[r²SCAN] Na₂BaOS (space group Cmcm): electron m* (∥ c) = 0.36 m0, electron effective mass along the a axis = 0.41 m0, b-axis electron effective mass = 0.71 m0
[r2SCAN+rVV10] Sn₂TeAt₂ (space group R3̄m): in-plane electron effective mass m*ab = 0.16 m0, electron m* (∥ c) = 0.38 m0